{"formula": "rhombohedral Fe3Ti(PO4)6", "sg": "R3", "xc": "r2SCAN+U", "μ_0M_s [T]": 0.50, "spin polarization at the Fermi level [%]": -100}
{"formula": "tetragonal La2Pt2Bi intermetallic", "sg": "P4/mbm", "xc": "r2SCAN+rVV10", "ε″ (interband, 0.5 eV)": 36, "ε″ (interband, 0.75 eV)": 27, "ε″ (interband, 1 eV)": 27, "ε″ (interband, 1.25 eV)": 30, "ε″ (interband, 1.5 eV)": 28, "ε″ (interband, 2 eV)": 15}
{"formula": "monoclinic Al4GeO8", "sg": "C2/m", "xc": "DFT-HSE06", "theoretical minimum vertical gap between the valence and conduction bands [eV]": 6.01, "theoretical band gap with SOC [eV]": 5.95}
{"formula": "orthorhombic TaSe3 (tantalum selenide)", "sg": "Pmmn", "xc": "r2SCAN+rVV10", "intraband plasma frequency [eV]": 3.37, "root-mean-square Fermi velocity [×10⁵ m/s]": 5.25, "ρ0λ product [×10⁻¹⁶ Ω m²]": 24.4, "lowest plasma frequency ωp [eV]": 0.82, "maximum plasma energy ħω_p [eV]": 4.43, "resistivity–mean free path product along the best axis [×10⁻¹⁶ Ω m²]": 14.4}
{"formula": "monoclinic Ca3RhC4 (calcium rhodium carbide)", "sg": "C2/m", "xc": "DFT-r2SCAN", "ρλ along the worst axis [×10⁻¹⁶ Ω m²]": 52.6}
{"formula": "NiHfAsO6", "sg": "P42nm", "xc": "r2SCAN+U", "Curie-Weiss temperature θCW [K]": 53}
{"formula": "monoclinic Na5BiO5 (sodium bismuth oxide)", "sg": "C2/m", "xc": "DFT-r2SCAN", "conduction-band effective mass normal to the (001) plane [m₀]": 0.38, "effective electron mass in the b direction [m₀]": 0.45, "effective mass of electrons along the crystallographic a axis [m₀]": 0.50}
{"formula": "Fe2Sb3Se", "sg": "Pm", "xc": "DFT-r2SCAN", "g(EF) [per eV per atom]": 0.37}